{"compound": "YPS", "space_group": "Pnma", "method": "r2SCAN+rVV10", "total magnetic moment per atom [μB per atom]": 0.00}
{"compound": "Rh3Pt6B", "space_group": "R3m", "method": "r2SCAN", "computed bandgap energy [eV]": 0.00}